First-principles data

Within DFT-PBEsol, the band of the bend of SiH bonded to three Si (4 modes per cell) at the reacting site after the step SnH4(g) → SnH3* + H* (at two bonded surface atoms (bare Si and bare Si)) on otherwise hydrogen-terminated Si(110) surface (supercell cross-section 1.3 nm²) (remark: not checked against measurements; the product may have lower forms) is found to have a per-cell infrared absorption intensity for light polarized normal to the surface of 9.0 km/mol.

Within r2SCAN+rVV10, the band of the O-H stretch of OH bonded to Hf (the 2nd highest in wavenumber of 3 such; one mode per cell) at the reacting site after the step O-HfCl(OH)2* + H2O → O-Hf(OH)3* + HCl (earlier: HfCl4 binds at O-H and loses Cl as HCl, then H2O replaces the grafted group's Cl with OH, releasing HCl (twice)) on α-cristobalite SiO2(101) with 4.9 single silanols per nm² (1.6 nm² cell) (remark: not checked against measurements; the product may have lower forms) is found to have a per-cell infrared absorption intensity for light polarized normal to the surface of 0.4 km/mol.

The band of the symmetric C-H stretch of CH3 bonded to Sn (2 modes per cell) at the reacting site after the step O-SnMe3* + H2O → O-SnMe2(OH)* + CH4 (earlier: SnMe4 binds at O-H and loses Me as CH4) on amorphous InGaZnO4 with 6.9 OH per nm² (1.2 nm² cell) was studied in DFT-PBEsol (remark: not checked against measurements; one small patch, and a learned potential made the glass; another conformer than in r2SCAN+rVV10; the product may have lower forms; rough, from few k-points), where its IR intensity per cell summed over both in-plane directions equals 94 km/mol.

The band of the wag of CH2 bonded to two C (mixed with the C-C stretch of CH2 bonded to two C; C-C stretch of CH bonded to two C and Ru; the lower in wavenumber of 2 such; one mode per cell) at the reacting site after the step Ru(chd)(CO)3 → Ru(chd)(CO)2* + CO (chd = 1,3-cyclohexadiene) on β-Si3N4(0001) with surface densities of 6.0 nm⁻² for NH2 and 6.0 nm⁻² for NH (supercell cross-section 1.5 nm²) was studied in r2SCAN+rVV10 (remark: not checked against measurements; the product may have lower forms), where its per-cell infrared absorption intensity for light polarized normal to the surface equals 0.6 km/mol.

Within DFT-PBEsol, the band of the Si-O stretch of O bonded to three Ru and Si (mixed with the symmetric Ru-O stretch of O bonded to three Ru and Si; one mode per cell) at the reacting site after the step SiMe3(NMe2) → SiMe3* + NMe2* on Ru(0001)-(2×2)-O (hcp hollow, 1/4 ML) (supercell cross-section 1.0 nm²) (remark: not checked against measurements; the product may have lower forms) is found to have a per-cell infrared absorption intensity for light polarized normal to the surface of 44 km/mol.

Within DFT-PBEsol, the band of the Mo-N stretch of NH bonded to two Hf and Mo (mixed with the skeletal bend at Hf bonded to N and five O; one mode per cell) at the reacting site after the step N-H* + MoO2Cl2 → N-MoO2Cl* + HCl on monoclinic HfO2(001) after amination, bearing bridging NH2 at 3.8 nm⁻² and bridging OH at 3.8 nm⁻² (supercell cross-section 1.1 nm²) (remark: not checked against measurements; the product may have lower forms; rough, from few k-points) is found to have an IR intensity per cell summed over both in-plane directions of 94 km/mol.

The band of the bend of OH bonded to two Al (the highest in wavenumber of 3 such; one mode per cell) at the reacting site before the step O-SiMe3* + Al2Me6 → O-Al2Me5* + SiMe4 (earlier: SiMe3(NMe2) binds at O-H and loses NMe2 as HNMe2) on hydroxylated α-Al2O3(0001) with a bridging OH density of 15.3 nm⁻² (supercell cross-section 1.4 nm²) was studied in r2SCAN+rVV10 (remark: not checked against measurements), where its per-cell infrared absorption intensity for light polarized normal to the surface equals 66 km/mol.